crystal, space group, case, functional, remark, result
"RuAl (CsCl prototype), Σ5 (210)[001] symmetric tilt GB, Al on Ru site", -, one antisite atom per 1.19 nm², DFT-PBEsol, not checked against measurements, energy change on moving the solute from a substitutional site in bulk RuAl to the most stable segregation site -1.67 eV
O diffusion into the Ta(110) surface, -, "1.6 O atoms/nm², from its most stable site on the surface to that up to 2.15 Å deep", RPBE + harmonic transition-state theory on rescaled rev-vdW-DF2 geometries and vibrations, -, decimal logarithm of the rate constant k in reciprocal seconds at 200 °C -10.3; decimal logarithm of the rate constant k in reciprocal seconds at 300 °C -6.2; decimal logarithm of the rate constant k in reciprocal seconds at 400 °C -3.4
C, Fd-3m, "selenium at a substitutional site, in its lowest form at each charge", DD-r2SCAN, -, "relaxation volume in charge state +1 with the Fermi level at the valence band maximum 12.0 Å³; relaxation volume of the defect with charge +1, electron chemical potential at the CBM 12.9 Å³; ∂E^f/∂ε_biax, (001) plane, tensile ε > 0, q = +1, E_F = VBM -629 meV/%; rate of change of the formation energy with uniaxial-stress tensile strain along [110], q = +1, Fermi energy at the valence band edge, lowest value over orientations -375 meV/%; maximum strain derivative of the defect formation energy over orientations, uniaxial tension along [110], charge state +1, Fermi level at the VBM -248 meV/%"
single Cu adatom on Mo(110) with Si in a quarter of its top layer, -, -, DFT-PBEsol, not checked against measurements; the added element's arrangement is assumed, "activation energy for adatom hopping along the easiest direction 0.396 eV; adatom–surface atom exchange barrier, E_ex 0.827 eV"
gaseous Ta(NtBu)H, -, name: (tert-butylimido)hydridotantalum, ωB97M-V//ωB97X-D3(BJ), not checked against measurements; a ground state's spin is unsure; spin-contaminated; lacks the spin-orbit correction, IE_v 6.67 eV; IE_ad 6.57 eV; vertical electron affinity EA_v 0.83 eV; EA_adiab 0.98 eV
bond scission of adsorbed CCHCHCHCO that gives CCHCCHCO* and H* on cobalt (0001), -, -, r2SCAN+rVV10//rev-vdW-DF2, the same calculation in rev-vdW-DF2 missed its lab check; its magnetic state may differ from rev-vdW-DF2's, forward activation barrier from the adsorbed reactant 0.74 eV
clean Co(0001) vs. amorphous SiO2 with 4.1 OH/nm², -, "initial uptake of bis(cyclopentadienyl)dihydridomolybdenum with no inhibitor, precursor at 10 Pa", transition-state theory on optB88-vdW//r2SCAN+rVV10 (no better than guessing on published processes), "r2SCAN+rVV10 missed its lab check on sticking probabilities; first steps on ideal surfaces, not a film's selectivity; one patch of a glass that a learned potential made; the slab has a lower form; this approach missed its lab check on selectivity; uptake on Co(0001) may be too high; uptake on SiO2 may be too high", log10 of the uptake rate ratio of Co(0001) to SiO2 at 350 °C 3.4
amorphous Ga-Zn oxide (Ga:Zn = 5:1), -, "O atom (neighbours Ga at 1.87 Å (which has 3 O), Ga at 1.88 Å (4 O), Ga at 2.09 Å (5 O); 2.49 Å from the defect) at an O vacancy (charge +1; the missing O was bonded to 3 Ga and 1 Zn; nearest metals Ga at 1.7 Å, Ga at 2.1 Å, Ga at 2.1 Å, Zn at 2.7 Å and Ga at 3.5 Å)", HSE06 on r2SCAN geometries, a learned potential made the glass; this form is never the stable one in HSE06, atomic s spin population ρ_s in the PAW sphere 0.007 electrons; p-projected spin density integrated over the atomic PAW sphere 0.051 electrons
ordinary near-interfacial Si–Si bond in a SiO2-on-Si0.75Ge0.25(001) stack (Si0.75Ge0.25 strained to a_∥ = a_Si), -, "1.6 Å into the Si0.75Ge0.25 from interface 1, total charge 0, reaction: Si-Si + HF → Si-F + H-Si", RPBE, one path at one site in one model; not checked against measurements, activation energy of the forward reaction 1.93 eV
amorphous In-Ga oxide (In:Ga = 1:2), -, "O atom (neighbours Ga at 2.03 Å (which has 5 O), Ga at 2.07 Å (4 O), In at 2.13 Å (5 O), In at 2.24 Å (4 O); 2.48 Å from the defect) at an O vacancy holding one H (charge 0; as H on metal; the missing O was bonded to 3 In and 1 Ga; nearest metals Ga at 1.8 Å, In at 2.2 Å, In at 2.4 Å, In at 2.8 Å and Ga at 3.0 Å)", HSE06 on r2SCAN geometries, not checked against measurements; a learned potential made the glass; this form is never the stable one in HSE06, isotropic component of the ¹⁷O hyperfine tensor -52.6 MHz; ¹⁷O hyperfine principal value (smallest in magnitude) -43.0 MHz; intermediate-magnitude ¹⁷O A-tensor principal component -43.1 MHz; ¹⁷O hyperfine coupling A_zz (largest-magnitude principal value) -71.6 MHz
the reactant complex of the gas-phase abstraction AlH(CH3)2 + H → Al(CH3)2 + H2, -, doublet, ωB97M-V//ωB97X-D3(BJ), not checked against measurements, "H_rel (298 K, separated reactants as zero) -39.3 kJ/mol"
amorphous In-Ga-Zn oxide (In:Ga:Zn = 2:1:1), -, "O atom (bonded to 2 In and 1 Zn; 3.14 Å from the defect) at an O vacancy (charge 0; the missing O was bonded to 2 Ga and 1 Zn; nearest metals Ga at 1.4 Å, Ga at 1.5 Å, Zn at 2.1 Å, Ga at 2.8 Å and Ga at 3.7 Å)", LAK on r2SCAN geometries, such values missed their lab check; a learned potential made the glass, nuclear quadrupole coupling constant C_Q of ¹⁷O 4.26 MHz